Simulation summary

We ran EAM (force field) on Co<sub>2</sub>AgNi<sub>5</sub> [P2] ((001)-plane biaxial strain: -0.75%) and found that its E(ε) − E(0) is 1.214 meV/atom and its ⟨σ<sub>∥</sub>⟩ (tension positive) is -2.241 GPa. When BaCu2P2 [P4/nmm] (+1.5% biaxial strain in the (001) plane) is calculated with PBEsol (remark: doubtful), the E(ε) − E(0) is 3.289 meV/atom. When Sc<sub>3</sub>RuIr<sub>2</sub>Al<sub>3</sub> [P-62m] (uniaxial strain ∥ [0001]: -3.6%, transverse dimensions constant) is calculated with MACE-MPA-0 (machine-learned potential), the E(ε) − E(0) is 14.12 meV/atom and the uniaxial stress σ (positive in tension) is -7.998 GPa. We ran r2SCAN on In<sub>3</sub>VO<sub>7</sub> [R3m] ((0001)-plane biaxial strain: +1%) and found that its E(ε) − E(0) is 0.549 meV/atom and its ⟨σ<sub>∥</sub>⟩ (tension positive) is 0.790 GPa.